| Formula | Symmetry | System | Theory | Remark | Result |
|---|---|---|---|---|---|
| bare TiN(100) | - | ordered monolayer of the phosphonic acid C10H6F17O3P (R-PO(OH)2 → RPO3H* + ½ H2, R = 1H,1H,2H,2H-perfluorodecyl), 3.2 molecules per nm², 2 per cell | rev-vdW-DF2 | - | number of gauche bonds in the tails 0 per cell; mean number of bonds to the surface 2 per molecule; mean bond length from the molecule's O to the surface's Ti 2.09 Å |
| a-InGaZnO (In:Ga:Zn = 2:1:3) | - | In atom (bonded to 5 O at 2.09 to 2.18 Å) (the higher in coupling of 2 such), pristine, quenched model 2 | HSE06 on r2SCAN geometries | such values missed their lab check, which had only other elements; a learned potential made the glass | quadrupole coupling C_Q of ¹¹⁵In 223 MHz |
| the gas-phase reaction Al(tBu)3 + NH3 → Al(tBu)2(NH2) + isobutane | - | - | PBE0-D3(BJ) | not checked against measurements | reaction enthalpy at 298 K -125.2 kJ/mol; reaction entropy at 298 K and 1 bar 32 J/(mol K) |
| alpha-quartz SiO₂ | P3₂21 | nearest-neighbor C(O)–Sn(Si) pair, charge -1, spin 1/2, about C1 symmetry, nucleus: Sn with 3 O at 1.96 Å and 1 C at 2.02 Å, part of the defect, 2.02 Å from the atom with the most spin | hybrid DFT (HSE06) | - | net spin on the atom (in its Voronoi cell) 0.026 electrons; net s spin on the atom (in its PAW sphere) -0.013 electrons; net p spin on the atom (in its PAW sphere) 0.005 electrons; net d spin on the atom (in its PAW sphere) 0.024 electrons; net f spin on the atom (in its PAW sphere) 0.007 electrons |